gaseous V(OH)4⁺, cation of: tetrahydroxovanadium by ωB97M-V//ωB97X-D3(BJ) => GS spin multiplicity 1
gaseous Zr(OEt)⁺, cation of: ethoxozirconium by ωB97M-V//ωB97X-D3(BJ) => GS spin multiplicity 3
gaseous ZrI, name: zirconium monoiodide by ωB97M-V//ωB97X-D3(BJ) (remark: a ground state's spin is unsure) => GS spin multiplicity 4
gaseous OsCl4⁻, anion of: osmium tetrachloride by ωB97M-V//ωB97X-D3(BJ) => GS spin multiplicity 4
gaseous Ir(C5Me5)(C2H4)2 by ωB97M-V//PBE0-D3(BJ) => multiplicity of the most stable spin state 1
gaseous HfO⁻, anion of: hafnium monoxide by ωB97M-V//ωB97X-D3(BJ) => GS spin multiplicity 2
gaseous Zr(OH)⁺, cation of: hydroxozirconium by ωB97M-V//ωB97X-D3(BJ) => GS spin multiplicity 3
gaseous CuO2⁻, anion of: copper dioxide by ωB97M-V//ωB97X-D3(BJ) => GS spin multiplicity 3
gaseous FeI(CO)4⁻, anion of: tetracarbonyliodoiron by ωB97M-V//ωB97X-D3(BJ) => GS spin multiplicity 1
gaseous RuF2Cl, name: chlorodifluororuthenium by ωB97M-V//ωB97X-D3(BJ) => GS spin multiplicity 4
gaseous IrCl⁻, anion of: iridium monochloride by ωB97M-V//ωB97X-D3(BJ) (remark: a ground state's spin is unsure) => GS spin multiplicity 4
gaseous V(SH)3⁺, cation of: tris(sulfanyl)vanadium by ωB97M-V//ωB97X-D3(BJ) => GS spin multiplicity 2
gaseous FeCp(CO), name: carbonyl(cyclopentadienyl)iron by ωB97M-V//ωB97X-D3(BJ) => GS spin multiplicity 4
gaseous MoI4⁺, cation of: molybdenum tetraiodide by ωB97M-V//ωB97X-D3(BJ) => GS spin multiplicity 2
gaseous CoCp(CO)2⁺, cation of: dicarbonyl(cyclopentadienyl)cobalt by ωB97M-V//ωB97X-D3(BJ) => GS spin multiplicity 2
gaseous Nb(NtBu)F, name: (tert-butylimido)fluoroniobium by ωB97M-V//ωB97X-D3(BJ) => GS spin multiplicity 3
gaseous Hf(OH)2⁻, anion of: dihydroxohafnium by ωB97M-V//ωB97X-D3(BJ) => GS spin multiplicity 2
gaseous CrOCl, name: chlorooxochromium by ωB97M-V//ωB97X-D3(BJ) => GS spin multiplicity 4
gaseous Mn(O2CH)⁺, cation of: (formato)manganese by ωB97M-V//ωB97X-D3(BJ) => GS spin multiplicity 6
gaseous Al(PH3)⁻, anion of: (phosphine)aluminium by ωB97M-V//ωB97X-D3(BJ) => GS spin multiplicity 3
gaseous WCl5⁻, anion of: tungsten pentachloride by ωB97M-V//ωB97X-D3(BJ) => GS spin multiplicity 3
gaseous IrOI⁺, cation of: iodooxoiridium by ωB97M-V//ωB97X-D3(BJ) (remark: a ground state's spin is unsure; spin-contaminated) => GS spin multiplicity 2
gaseous Cu(CH3CH(CH2)NC(CH3)NCH(CH3)CH3) by ωB97M-V//ωB97X-D3(BJ) => GS spin multiplicity 2
gaseous MoOCl2, name: dichlorooxomolybdenum by ωB97M-V//ωB97X-D3(BJ) => GS spin multiplicity 3
gaseous Mo(N(CH3)2)Cl3 by ωB97M-V//ωB97X-D3(BJ) => GS spin multiplicity 3
gaseous RhF3⁺, cation of: rhodium trifluoride by ωB97M-V//ωB97X-D3(BJ) (remark: a ground state's spin is unsure) => GS spin multiplicity 2
gaseous AlH2(NEtMe2)⁻, anion of: (ethyldimethylamine)dihydridoaluminium by ωB97M-V//ωB97X-D3(BJ) => GS spin multiplicity 1
gaseous TiCpCl2 by ωB97M-V//ωB97X-D3(BJ) => GS spin multiplicity 2
gaseous Mo(PMe3)2, name: bis(trimethylphosphine)molybdenum by ωB97M-V//ωB97X-D3(BJ) => GS spin multiplicity 5
gaseous Zr(NH2)(NMe2)2⁻, anion of: amidobis(dimethylamido)zirconium by ωB97M-V//ωB97X-D3(BJ) => GS spin multiplicity 1
gaseous CBrI2⁺, cation of: bromodiiodomethyl radical by ωB97M-V//ωB97X-D3(BJ) => GS spin multiplicity 1
gaseous MnI(CO)4⁺, cation of: tetracarbonyliodomanganese by ωB97M-V//ωB97X-D3(BJ) (remark: a ground state's spin is unsure) => GS spin multiplicity 6